Computed values

[DFT (r2SCAN)] Gd2Zr2O7 (Ama2): V/N = 13.3 Å^3/atom
[r2SCAN+rVV10] monoclinic Mo5W4Se20S10 (C2, #5), (001) facet: ionisation potential from a semi-local functional = 5.59 eV, electron affinity (semilocal DFT) = 4.15 eV
[hybrid DFT (HSE06)] tetragonal AlGaLuGdO6 (I41/a, #88) (remark: the magnetic order is undecided): magnetic moment per atom = 0.00 Bohr magnetons per atom
[DFT-PBEsol] tetragonal BiRh2Mg (P4/nmm, #129): incompressibility = 55 GPa
[DFT (r2SCAN)] hexagonal Ti2Ge (P63/mmc, #194): modulus of rigidity = 83 GPa, Young's modulus = 207 GPa
[r2SCAN+rVV10] LiCoP (P-62m): V/N = 11.3 Å^3/atom
[the study of adsorption in HSE06 (starting from r2SCAN's structures)] tetragonal In2CaBa2O6 (I4/mmm, #139), (001) facet, slab: large: HSE06 adsorption energy of CO = -0.50 eV
[RPA, on RPBE's structures] trigonal AlZn2Cu3 (P-3m1, #164), (11-20) facet, sites: 1: RPA adsorption energy of H = -0.05 eV, E_ads^RPA(CO) = -0.38 eV, ΔE_H* − ΔE_CO* at the RPA level = 0.33 eV
[DFT (r2SCAN)] La2Nb3C5 (Pmmn): V/N = 15.3 Å^3/atom
[r2SCAN+rVV10] cubic RuBa6Sb2 (Fm-3m, #225), (111) facet: work function Φ = 2.23 eV
[DFT (r2SCAN)] tetragonal Be4Sb2Te3 (P-4m2, #115): computed smallest valence-to-conduction band separation at the same k-point = 1.59 eV, computed Eg (with SOC) = 1.45 eV
[DFT (r2SCAN)] monoclinic Ru3V (C2/m, #12): density = 10.87 g/cm^3, cohesion energy = 5.94 eV per atom, electronic density of states at the Fermi level N(EF) = 1.061 per eV per atom